Computed values

Formula & Case & Functional & Remark & Initial-state contribution to the In 1s binding energy shift from the average over In atoms in the defect-free film [eV] & Defect-induced initial-state shift in the In 1s binding energy of the same atom [eV] \\
\hline
amorphous form of InGaZnO$_{4}$ & In atom (bonded to 5 O; 3.31 Å from the defect) at interstitial H (charge +1; as a hydroxyl; nearest metals Zn at 2.4 Å, Zn at 2.5 Å, Zn at 2.6 Å, In at 2.7 Å and Zn at 2.9 Å) & r2SCAN meta-GGA & not checked against measurements; a learned potential made the glass; includes a lasting rearrangement of the glass; without the cell's charged background, about 0.2 eV higher per unit of positive charge; with the core hole its sign may differ & -0.06 & -0.05 \\